Formula & Space group & Case & Theory & Result \\
\hline
C$_{11}$H$_{15}$N$_5$S & P-1 & - & r2SCAN+rVV10 & compression modulus 15 GPa \\
CaPdAuGe$_2$ & I-4m2 & - & r²SCAN & real part of the relative permittivity at 633 nm -2.5; imaginary part of the dielectric function at 633 nm 10 \\
MoRuSi & Pnma & - & r²SCAN & average Bader volume per Mo atom 14.3 Å³; average Bader volume per Ru atom 16.3 Å³; average Bader volume per Si atom 11.2 Å³ \\
Mg$_8$AgAu$_2$ & Immm & - & r²SCAN & E$_f$ -0.32 eV/atom \\
CeCoP$_{2}$O$_{8}$ & C2/m, monoclinic & - & r2SCAN+U shifted to the HSE06 gap & n(0) 2.07; electronic dielectric constant 4.30; RI at 589 nm 2.13; birefringence Δn at long wavelengths 0.045; birefringence value (Δn) at λ = 589 nm 0.614; absorption threshold for vertical transitions at α = 1 μm⁻¹ 1.62 eV \\
Mg$_4$Pt$_2$InSi & P-6m2 & - & r²SCAN & unscreened free-electron (Drude) plasma energy 4.82 eV; lowest unscreened intraband plasma energy over electric-field directions 1.31 eV; lowest plasmon energy ħω_pl 14.40 eV; negative of the ratio of the real to the imaginary part of the permittivity at 633 nm 0.16; solar absorptance of an opaque sample 45 %; light transmittance τ$_v$ of a 10 nm layer 32 % \\
CuPO$_4$ & P2$_1$/c & - & r²SCAN & electron effective mass along a direction 19° from [001] 1.4 m_0; b-axis electron effective mass 2.7 m_0; electron effective mass at 19° from the normal to the bc plane 21 m_0 \\
Y$_3$TaO$_7$ & P-1 & - & r²SCAN & electron density-of-states effective mass 3.4 m_0; N$_c$ at room temperature 1.6e+20 cm^-3; ΔE to next CB 0.14 eV; hole effective mass 3.7 m_0; density of states effective mass of holes 5.7 m_0; effective density of states in the valence band at room temperature 3.4e+20 cm^-3 \\
V$_6$PtAs & Pm-3 & - & r²SCAN & average Bader volume per V atom 11.1 Å³; average Bader volume per Pt atom 22.2 Å³; average Bader volume per As atom 19.1 Å³ \\
MgGa$_6$Sn & Amm2 & Mössbauer hyperfine parameters of 119Sn & r²SCAN & δ(Sn) relative to CaSnO$_3$ or SnO$_2$ 2.54 mm/s; quadrupole splitting ΔE$_Q$ of Sn 0.59 mm/s; Sn-site V$_{zz}$ -7.02 ×10²¹ V/m²; Sn quadrupolar asymmetry parameter η$_Q$ 0.33 \\
Pt$_{12}$CuSn$_3$ & P4/mmm & - & r²SCAN & 450 nm reflectance 60 %; 550 nm reflectance 62 %; 633 nm reflectance 62 %; 650 nm reflectance 62 % \\
CaAu$_6$Zn & P4/mmm & - & r²SCAN & density of electronic states at ε$_F$ 0.33 per eV per atom \\
LiSiB$_6$ & Cmce & - & r²SCAN & hole effective mass along the a axis 0.77 m_0; b-axis hole effective mass 1.5 m_0; m$_h$* along c 5.7 m_0 \\
Fe$_2$(TeO$_3$)Cl$_2$ & P2$_1$/m & - & HSE & computed electronic band gap 3.25 eV \\
LaAgTa$_2$O$_7$ & I-4m2 & - & HSE & computed minimum vertical gap between the valence and conduction bands 2.99 eV; bandgap calculated with spin–orbit coupling (SOC) 2.81 eV; computed minimum direct band gap with spin-orbit coupling 2.81 eV \\
Na2Ti3O7 & P21/m & - & r²SCAN & ΔE(VB1–VB2) 0.00 eV \\